* Zn(C2H5)2 adsorbed on Rh(111) precovered with 2.5 Me-amd per nm², 1.57 nm² cell, Me-amd: N,N'-dimethylacetamidinate: rev-vdW-DF2 (remark: it may split as it lands) shortest adsorbate-to-substrate Zn–Rh bond distance 2.57 angstrom, longest Zn–C bond in the adsorbed species 2.05 angstrom, r(C–C) within the adsorbate 1.53 angstrom